Simulation summary

1. orthorhombic SiP2 (Pnma), sheet, 2 layers: EV93 ionization potential 5.42 eV
2. HgSnSe (P3m1), (11-20) surface, 8.3 Å film: r²SCAN ionization potential 4.92 eV
3. BiAsS3 (010) (Pnma, No. 62), film 3.8 angstroms in thickness: DFT-LDA ionization potential 5.53 eV
4. SnPtS2Se2 (Cm, No. 8), free-standing 2D crystal, thickness of 2 layers: rVV10 (remark: doubtful) ionization potential 5.33 eV
5. LiAuS2 (C2/m), (100) surface, 16.8 Å film: AM05 ionization potential 5.66 eV
6. Pt2SSe3 (Cm, No. 8), free-standing 2D crystal, 1L nanosheet: r2SCAN+D3(BJ) (remark: doubtful) ionization potential 6.15 eV
7. Ba2AuCuAs2 (P-6m2), (11-20) surface, 6.6 Å film: HSE ionization potential 3.72 eV
8. calcium zinc oxysulfide (11-20) (P63mc, No. 186), film 5.6 angstroms in thickness: HSEsol ionization potential 5.89 eV
9. La2OSe2 (110) (Cmc21, No. 36), film 8.0 angstroms in thickness: GGA-PBEsol ionization potential 5.03 eV
10. Cd4S3Te (010) (Cm, No. 8), film 4.2 angstroms in thickness: r2SCAN+rVV10 ionization potential 6.20 eV
11. PbSn2S2Se (110) (Cmc21, No. 36), film 17.0 angstroms in thickness: MS0 (remark: doubtful: the cells may differ in a second way, such as a distortion that only some of them made, so their differences needn't come from the stated change) ionization potential 4.70 eV
12. InAlS2 (010) (Ima2, No. 46), film 13.5 angstroms in thickness: mBEEF ionization potential 5.18 eV
13. Ni2PtF8 (001) (C2/m, No. 12), film 12.5 angstroms in thickness: r2SCAN+rVV10 (remark: not the ground state) ionization potential 7.37 eV
14. KGaSe2 (001) (C2/c, No. 15), film 5.4 angstroms in thickness: r²SCAN ionization potential 5.40 eV
15. Hf2TiSe6 (P-31m, No. 162), free-standing 2D crystal, thickness of 2 layers: optB86b-vdW ionization potential 5.48 eV
16. K2TlPO4 (100) (Imm2, No. 44), film 14.2 angstroms in thickness: r²SCAN ionization potential 5.31 eV